Crystal	Space group	System	Method	Result
Hf$_{2}$AuCu	P4/mmm	-	DFT-HSE06	density of states within about 0.2 eV of the Fermi level 0.801 states/eV per atom; mean Fermi velocity 3.072 10⁵ m/s
Ta2Ti4CN2	C2	-	BEEF-vdW	density of states within about 0.2 eV of the Fermi level 0.702 states/eV per atom
WNi$_{3}$	Pm$\bar{3}$m	-	DFT-PBEsol	density of states within about 0.2 eV of the Fermi level 1.615 states/eV per atom; mean Fermi velocity 1.790 10⁵ m/s; spin polarisation near the Fermi level 30.41 %; shear modulus (Hill average) 68.36 GPa; Young's modulus (Hill average) 188.7 GPa; elastic constant C11 324.3 GPa
fcc copper	-	ε = +2% along [110], all other strain components zero	MS-PBEl	density of states within about 0.2 eV of the Fermi level 0.299 states/eV per atom; mean Fermi velocity 10.93 10⁵ m/s; energy relative to the unstrained cell 1.278 meV/atom; uniaxial stress, positive in tension 4.189 GPa